Calculated properties

Q: What does r²SCAN+rVV10 give for monoclinic Cs2Ho2PuSe6 [C2/m, #12]?
A: The field gradient Vzz (Cs) is -11.7 ×10²¹ V/m², the field gradient's asymmetry (Cs) is 0.05, the quadrupole coupling size (Cs) is 0.971 MHz and the highest NQR line (Cs) is 0.208 MHz.

Task: estimate the r2SCAN meta-GGA result for SrCaSi [P-62m].
Answer: field gradient Vzz (Sr) 7.08 ×10²¹ V/m², field gradient's asymmetry (Sr) 0.14, quadrupole coupling size (Sr) 52.2 MHz, highest NQR line (Sr) 8.69 MHz, field gradient Vzz (Ca) 1.45 ×10²¹ V/m² and field gradient's asymmetry (Ca) 0.31